Calculated properties

Formula  Space group  Theory  n(589 nm, E ⊥ ab)  Refractive index n along [010] at λ = 589 nm  n (E ∥ a, λ = 589 nm)
GaRbS2  No. 15  r²SCAN+rVV10 shifted to the HSE06 gap  2.11  2.13  2.13